compound & space group & system & method & remark & result \\
\hline
B1 MgO with 2 substitutional Be on the Mg sublattice per 16-formula-unit supercell & - & one quasi-random cell, (001) film clamped to the lattice of TiN, space group P1, pseudocubic axes a ≤ b & PBEsol on r2SCAN+rVV10 geometries & not checked against measurements & mean Born effective charge of O along a -1.97 e; mean Born effective charge of O along b -1.97 e; mean Born effective charge of O along c -1.95 e \\
indium zinc oxide (amorphous, 1 In per 3 Zn) & - & O atom (neighbours Zn at 1.92 Å (which has 4 O), In at 2.09 Å (6 O), In at 2.15 Å (5 O)), defect-free, melt-quenched sample 1, broadened by 1 eV, energy scale aligned to the experimental peak of ZnO & r2SCAN with half a core hole & such values missed their lab check; a learned potential made the glass & onset of the O K-edge absorption (where the cross-section reaches 0.25 Mb) 531.31 eV; centroid of the O K-edge absorption (over 528 to 548 eV) 538.47 eV; peak energy of the O K-edge absorption (1st of 3 peaks) 533.1 eV; peak energy of the O K-edge absorption (2nd of 3 peaks) 536.3 eV; peak energy of the O K-edge absorption (3rd of 3 peaks) 538.8 eV \\
aqueous cleavage of the Si-O bond of Si(OH)2-O in the ring Si(OH)2O(SiH2O) (a cluster model of strained SiO2) by water & - & associative reaction in pure water with 3 more waters included explicitly, alternative to the lowest route found & ωB97M-V/C-PCM//B3LYP-D4 & this method missed its lab check & Gibbs energy barrier at 25 °C (largest rise from the reactants or any minimum reached first) 43.2 kJ/mol \\
clean (110)-oriented RuAl surface & - & surface Ru atom (bonded to 6 Al and 4 Ru, and to Zn of the adsorbate; level with the adsorbate-free surface's top heavy atom; one of 2 alike) beside reacted ZnMe2 (split into CH3Zn (on Ru) and CH3 (on Al and Ru)), 1.00 nm⁻² coverage & r2SCAN on r2SCAN+rVV10 geometries & other products may be lower & Bader charge of Ru (ground state) -1.84 e; Bader charge of Ru (with the core hole, counting its charge) -1.67 e \\
single N-for-Ta substitution 3.3 Å under the terminating Si plane of TaSi2(10-12) & - & N moves off-site on relaxation & rev-vdW-DF2 & this method missed its lab check on pure metals & substitution energy (N taken from gaseous NH3 minus 3/2 H2, Ta returned to solid Ta) 4.05 eV; segregation energy (from the like site 4.2 Å deep, negative if this site is favored) -0.72 eV \\
PtSi & Pnma & Cu on Si's site & r2SCAN & not checked against measurements; the crystal distorts easily, so it may depend on the cell & formation energy relative to that of Cu's most stable site (extreme Pt-rich limit, where a native defect costs no energy) 0.00 eV; formation energy relative to that of Cu's most stable site (extreme Si-rich limit, where a native defect costs no energy) 0.25 eV; formation energy relative to that of Cu's most stable site (chemical potentials midway between their two extremes) 0.00 eV \\
amorphous Al2O3 film on amorphous InGa3Zn2O8 & - & In atom (bonded to 6 O at 2.06 to 2.34 Å; 5.2 Å into the amorphous InGa3Zn2O8 from the interface) in a stack & PBEsol ΔSCF on HSE06 geometries & atoms' shifts narrowly missed their lab check; one small model of the interface & core-level In 3d binding-energy shift (relative to the mean line inside the amorphous InGa3Zn2O8) -0.30 eV; initial-state part of the In 3d shift (relative to the mean line inside the amorphous InGa3Zn2O8) -0.36 eV; final-state (screening) part of the In 3d shift (relative to the mean line inside the amorphous InGa3Zn2O8) 0.06 eV \\
amorphous In-Zn oxide (In:Zn = 1:2) & - & metal atom (of those within 4 Å) whose 1s level changes most at interstitial H (charge +1) & r2SCAN ΔSCF & not checked against measurements; a learned potential made the glass; without the cell's charged background, about 0.2 eV higher per unit of positive charge & core-level In 3d binding-energy shift (relative to its element's mean in the defect-free film, mean over 4 sites where that is In) 0.20 eV; core-level In 3d binding-energy shift (relative to its element's mean in the defect-free film, lowest of 4 sites where that is In) -0.02 eV; core-level In 3d binding-energy shift (relative to its element's mean in the defect-free film, highest of 4 sites where that is In) 0.46 eV \\
an O vacancy in amorphous In-Ga-Zn oxide (In:Ga:Zn = 4:1:1) & - & 174-atom sample no. 1 & HSE06 + transition-state theory with r2SCAN prefactors & a learned potential made the glass; not checked against measurements; the highest saddle's energy is only estimated & log10 of the defect's diffusivity in cm²/s (charge +2, at 100 °C) -20.4; log10 of the defect's diffusivity in cm²/s (charge +2, at 200 °C) -16.3; log10 of the defect's diffusivity in cm²/s (charge +2, at 300 °C) -13.6; log10 of the defect's diffusivity in cm²/s (charge +2, at 400 °C) -11.6 \\
Pt2Al3 & #164 & randomly distributed Pt vacancies, 6.0 defects per 100 lattice sites, i.e. 15% of the Pt sublattice, static lattice, directionally averaged & PBEsol + Kubo-Greenwood & not checked against measurements; over 15% unsure, as the sampled cells differ; spin-orbit coupling, which is left out, would probably raise it & residual resistivity 57.1 μΩ cm; residual resistivity per defect concentration 9.5 μΩ cm per % of sites \\
the reaction HI* + O* → OH* + I* on Si-terminated Mo3Si(110) & - & - & optB88-vdW//rev-vdW-DF2 & not checked against measurements & reaction energy (each species adsorbed separately) -1.02 eV \\
polar Pca2_1 Hf0.5Zr0.5O2(001) slab between the N faces of two WN(0001) electrodes shorted together & - & 8 cation layers thick, ordered alloy, NiAs-type WN strained to match the film, abrupt interfaces, single domain, polarization relative to cubic fluorite & r2SCAN+rVV10 & not checked against measurements; the electrode is strained by up to 7.2%; the relaxation didn't fully converge; an electrode reconstructed & out-of-plane polarization in the film's middle as a share of the bulk's 135 % \\
SiOCH, modeled as methylated amorphous SiO2 with 2.8 Si-CH3 and 1.4 OH per nm² & - & reaction O-H* + hexyne → O-(hexyne·H)* (hexyne = 3-hexyne), A = 1.45 nm² per cell & optB88-vdW//r2SCAN+rVV10 & r2SCAN+rVV10 missed its lab check on barriers; one patch of a glass that a learned potential made; the slab may have a lower form & activation barrier (from the adsorbed state) 1.90 eV; transition-state energy (relative to the separated reactants) 0.96 eV \\
CC(O)CHCO on Rh(211) & - & - & r2SCAN+rVV10//rev-vdW-DF2 & the same calculation in rev-vdW-DF2 missed its lab check; the slab's lower magnetic state isn't used & formation energy (against CH4(g), H2O(g) and H2(g)) 5.23 eV \\
reactant complex of the gas-phase reaction Ru(cymene) + Si(OH)4 → RuH(OSi(OH)3)(cymene) & - & triplet; second reactant: a molecular model of a silanol, in a model with no Si-H; surface modeled: silica; cymene: p-cymene & ωB97M-V//ωB97X-D3(BJ) (ωB97X-V for some structures) & not checked against measurements & enthalpy at 298 K relative to the separated reactants -73.1 kJ/mol \\
the gas-phase insertion IrH(CO)4 + SiH2 → Ir(SiH3)(CO)4 & - & - & CCSD(T)//ωB97X-D3(BJ) & the same calculation in ωB97M-V missed its lab check on transition metals' reaction enthalpies & reaction enthalpy at 298 K -263.0 kJ/mol \\